Computed values

(101)-oriented alpha-cristobalite SiO2 with 4.9 Q3 Si-OH surface sites per nm², band of the O-H stretch of OH bonded to Hf (the highest in wavenumber of 3 such; one mode per cell) at the reacting site before the step Hf-O-H* + Hf(NMe2)4 → Hf-O-Hf(NMe2)3* + HNMe2 (earlier: HfCl4 binds at O-H and loses Cl as HCl, then H2O replaces the grafted group's Cl with OH, releasing HCl (three times)), 1.6 nm² cell by DFT (PBEsol) -> mean length of the stretching bonds 0.964 Å